Computed values

| compound | space group | method | result |
|---|---|---|---|
| KTlFe2O4 | R-3 | r2SCAN+U | maximum local magnetic moment 3.66 μB; magnetization 0.00 T; energy advantage of parallel spin alignment over the best alternative arrangement -325 meV per magnetic atom |
| CuLi5S3 | Imm2, No. 44 | r²SCAN | volume 14.9 A^3/atom |
| CaCoGe2O6 | C2/c | r2SCAN+U | mass density 4.72 g/cm³; decomposition energy (negative if stable) -1 meV per atom |
| F6LuY | P-1, No. 2 | r²SCAN | volume 13.0 A^3/atom |
| AsHgO3 | P-31m, No. 162 | r²SCAN | volume 15.7 A^3/atom |
| MgP2Sr2 | P21/c, No. 14 | HSE06 | calculated direct band gap 2.23 eV |
| U2FeSi | I4/mcm | r²SCAN | ΔHf -0.21 eV per atom |
| CrNaS2 | Fd-3m, No. 227 | PBE | ΔHf -0.93 eV per atom |
| Cl6CoCs2Hg | Fm-3m, No. 225 | r2SCAN+rVV10 | mass density 4.61 g/cm³; decomposition energy (negative if stable) 19 meV per atom; cohesive energy Ec 3.07 eV per atom |
| HNa2O5PZn | P21/c, No. 14 | DD-r2SCANH with spin-orbit coupling | calculated band-gap energy 8.19 eV |
| Al6GaNb | P4/mmm, No. 123 | r²SCAN | magnetic moment 0.00 μB per atom |
| antiperovskite AsMg3N | - | HSE06, on the structure from HSEsol | ion-clamped dielectric constant from the HSE06 hybrid functional 8.52 |
| Ba2KO10Ta3 | Amm2, No. 38 | r²SCAN | magnetic moment 0.00 μB per atom |
| Ruddlesden-Popper Mo2O7Sr3 | I4/mmm, No. 139 | r²SCAN | mass density 5.78 g/cm³; decomposition energy (negative if stable) 0 meV per atom; cohesive energy Ec 5.75 eV per atom; DOS at EF 0.31 per eV per atom |
| BiI2Li5 | P63/mmc, No. 194 | HSE06 | calculated band-gap energy 2.16 eV |
| SbBO3 | P212121 | r2SCAN+rVV10 | ΔHf -1.97 eV per atom |